r2SCAN+rVV10 run on Ba5Sb4 (100) [Cmce]/barium titanate (100) [P4mm] finished: work of interfacial separation = 1.22 J/m2, minimum interfacial distance = 2.57 Å, interface dipole potential step ΔV = 0.458 eV
r2SCAN+rVV10 run on lutetium oxide (110) [Ia-3]/cadmium selenide (110) [F-43m] finished: work of interfacial separation = 0.677 J/m2, minimum interfacial distance = 2.22 Å, interface dipole potential step ΔV = -1.42 eV
r2SCAN+rVV10 run on zirconium nitride (100) [Fm-3m]/calcium peroxide (001) [I4/mmm] (remark: this method failed a lab check: work of separation) finished: work of interfacial separation = 5.56 J/m2
r2SCAN+rVV10 run on gallium arsenide (110) [F-43m]/strontium telluride (100) [Fm-3m], lattice match 2 finished: work of interfacial separation = 0.359 J/m2, minimum interfacial distance = 2.83 Å, interface dipole potential step ΔV = 0.950 eV